The reaction HfCl4 → HfCl3* + Cl* at a full inhibitor layer of aniline (bound by aniline → C6H6N* + H*; 1.4 per nm²) on dried a-SiO2 substrate with strained Si exposed at the surface and free OH at 1.4 groups/nm² (1.45 nm² surface unit cell) was studied in r2SCAN+rVV10 (remark: not checked against measurements; one patch of a glass that a learned potential made; the slab has a lower form), where its reaction energy (from the separated reactants to the adsorbed products) equals -0.55 eV.

The reaction [CH3O]* + RuCp2 → C5H5* + [CH3O]Ru(C5H5)* (RuCp2 = bis(cyclopentadienyl)ruthenium) at a full inhibitor layer of trimethoxy(propyl)silane (bound by Si(nPr)(OMe)3 → SiC5H13O2* + CH3O*; 1.7 per nm²), less one molecule per cell, on clean TiN(100) (1.78 nm² surface unit cell) was studied in optB88-vdW//r2SCAN+rVV10 (remark: not checked against measurements), where its reaction energy (from the separated reactants to the adsorbed products) equals 0.53 eV and its reaction energy (from the separated reactants to the separated products) equals 2.39 eV.

Within rev-vdW-DF2, SiO* → O* + Si* on Al/Co-terminated CoAl(110) (remark: not checked against measurements) is found to have a reaction energy (each species adsorbed separately) of -0.05 eV.

Al(CH3)I2* → AlI2* + CH3* on Al-terminated Al3Ta(110) was studied in r2SCAN+rVV10//rev-vdW-DF2 (remark: this method puts whole depositions too far uphill), where its reaction energy (each species adsorbed separately) equals 0.56 eV.

the loss of one H atom from adsorbed CH3C(C)C(C)CH3 to the Ru(10-11) surface, leaving CH3C(C)C(C)CH2* and H* was studied in RPBE//rev-vdW-DF2 (remark: not checked against measurements), where its reaction energy (each species adsorbed separately) equals 0.35 eV.

the loss of one H atom from adsorbed CHCNH2 to the Co(0001) surface, leaving CCNH2* and H* was studied in r2SCAN+rVV10//rev-vdW-DF2 (remark: not checked against measurements), where its reaction energy (each species adsorbed separately) equals 0.34 eV.

*CH3OH + *F → *CH3O + *HF on Mo(321) was studied in RPBE//rev-vdW-DF2 (remark: not checked against measurements), where its reaction energy (each species adsorbed separately) equals 0.39 eV.

Within optB88-vdW//rev-vdW-DF2, surface decomposition of C2H4* to CH2CH* + H* on the Si termination of tetragonal-phase MoSi2(112) (remark: not checked against measurements) is found to have a reaction energy (each species adsorbed separately) of 0.11 eV.

SiF2CH3* → CH3* + SiF2* on Si-terminated TaSi2(10-12) was studied in RPBE//rev-vdW-DF2 (remark: not checked against measurements), where its reaction energy (each species adsorbed separately) equals 0.32 eV.

Within rev-vdW-DF2//r2SCAN+rVV10, the reaction [C2H3O2]* + HfCp2Me2 → Me* + [C2H3O2]Hf(C5H5)2Me* (HfCp2Me2 = bis(cyclopentadienyl)dimethylhafnium) at a full inhibitor layer of acetic acid (bound by AcOH + OH* → C2H3O2* + H2O; 6.7 per nm²) on amorphous HfO2 surface with an OH density of 6.7 nm⁻² (1.19 nm² surface unit cell) (remark: not checked against measurements; one patch of a glass that a learned potential made) is found to have a reaction energy (from the separated reactants to the adsorbed products) of 1.05 eV.

Within RPBE//rev-vdW-DF2, the reaction Si2H6* → 2 SiH3* on Sc/Si-terminated ScSi(010) (axes c < a < b) (remark: not checked against measurements) is found to have a reaction energy (each species adsorbed separately) of -0.43 eV.

Within optB88-vdW//rev-vdW-DF2, the reaction CH3CH2NHCH3* → CH3CHNHCH3* + H* on Rh(111) (remark: not checked against measurements) is found to have a reaction energy (each species adsorbed separately) of -0.13 eV.